Ca2ZrO4 (Pbam), at 300 K by r2SCAN meta-GGA => a-axis lattice thermal conductivity 6.8 W/mK, lattice thermal conductivity κ_l in the b direction 6.4 W/mK, lattice part of the thermal conductivity along c 13 W/mK
Ni3CdCs4F12 (R-3m), 300 K by r²SCAN+U => κ_ph 1.7 W/mK, isotope-pure lattice thermal conductivity (LTC) 1.7 W/mK, lattice thermal conductivity at a grain size of 100 nm 1.4 W/mK, lattice thermal diffusivity 0.74 mm²/s, isochoric heat capacity per unit volume 2.24 MJ/(m³ K), anharmonic phonon line width in % of frequency (heat-capacity-weighted average) 3.4
GaSe2 (P-1), 600 K by r²SCAN+rVV10 => a-axis lattice thermal conductivity 3.0 W/mK, lattice thermal conductivity κ_l in the b direction 0.50 W/mK, lattice part of the thermal conductivity along c 2.0 W/mK
ZnY2S4 thiospinel, 300 K by r2SCAN meta-GGA => κ_ph 6.6 W/mK, isotope-pure lattice thermal conductivity (LTC) 6.6 W/mK, lattice thermal conductivity at a grain size of 100 nm 2.9 W/mK, lattice thermal diffusivity 4.1 mm²/s, isochoric heat capacity per unit volume 1.62 MJ/(m³ K), anharmonic phonon line width in % of frequency (heat-capacity-weighted average) 2.1